Computed values

1. nitrogen dangling bond with two Si neighbours and one Ga neighbour plus an added F atom, near the interface of Si₃N₄ grown on the polar faces of GaN, 1.1 Å inside the a-Si₃N₄ layer, measured from interface 1 with the Ga-face (0001) of GaN: HSE06 (remark: one site in one model; the glass itself may hold the carrier; a lower structure may be missing; the passivant doesn't stay bonded at the defect; the defect moves or rebonds away from this site; a nearby site is lower; a lower state of another sort isn't counted; this method missed its lab check) thermodynamic charge-state transition energy (0/-1) from the valence band top of GaN 0.65 eV
2. V_N + F near the Al₂SiO₅/GaN(0001) interface, at a depth of 1.5 Å in GaN, measured from interface 1 between its Ga face (0001) and Al₂SiO₅: r²SCAN (remark: one site in one model; a metastable level in HSE06; its depth differs with its charge; the same calculation in HSE06 missed its lab check) thermodynamic charge-state transition energy (+1/0) from the valence band top of GaN 1.24 eV
3. V_N near the SiO₂/GaN(1-100) interface, 3.3 Å into the GaN from interface 1, site bonded to 4 Ga: HISS (remark: one site in one model; the same calculation in HSE06 missed its lab check) thermodynamic charge-state transition energy (+3/+1) from the valence band top of GaN 0.96 eV, thermodynamic charge-state transition energy (+1/0) from the valence band top of GaN 3.51 eV, thermodynamic charge-state transition energy (0/-1) from the valence band top of GaN 3.45 eV
4. a Ga vacancy near the interface of pseudomorphic Al0.5Ga0.5N on GaN(0001), 6.2 Å into the GaN from interface 1, the Ga face, (0001), of GaN against Al0.5Ga0.5N, at a site bonded to 4 N: HSE06 (remark: one site in one model; the defect moves or rebonds away from this site; this method missed its lab check) thermodynamic charge-state transition energy (+4/+3) from the valence band top of GaN 0.18 eV, E_CBM(GaN) − ε(+4/+3) 3.03 eV, thermodynamic charge-state transition energy (+4/+3) from the valence band top of Al₀.₅Ga₀.₅N 0.66 eV, E_CBM(Al₀.₅Ga₀.₅N) − ε(+4/+3) 3.49 eV, thermodynamic charge-state transition energy (+3/0) from the valence band top of GaN 0.85 eV, E_CBM(GaN) − ε(+3/0) 2.36 eV
5. C on N's site with added H near the interface of Al2O3 on GaN(0001), at a depth of 1.5 Å in GaN, measured from interface 1 between its Ga face (0001) and Al₂O₃: TASK (remark: one site in one model; a metastable level in HSE06; includes a wider rearrangement of the stack; its depth differs with its charge; the same calculation in HSE06 missed its lab check) thermodynamic charge-state transition energy (+4/+3) from the valence band top of GaN 0.04 eV, thermodynamic charge-state transition energy (+3/+2) from the valence band top of GaN 0.50 eV
6. single aluminum vacancy near the interface of fully strained Al₀.₂₅Ga₀.₇₅N on (0001)-oriented GaN, GaN (000-1) N-face against Al₀.₂₅Ga₀.₇₅N, interface 2, 6.1 Å into Al₀.₂₅Ga₀.₇₅N, site bonded to 4 N: HISS (remark: one site in one model; the same calculation in HSE06 missed its lab check) thermodynamic charge-state transition energy (0/-1) from the valence band top of GaN 1.61 eV, thermodynamic charge-state transition energy (-1/-2) from the valence band top of GaN 2.16 eV, thermodynamic charge-state transition energy (-2/-3) from the valence band top of GaN 2.51 eV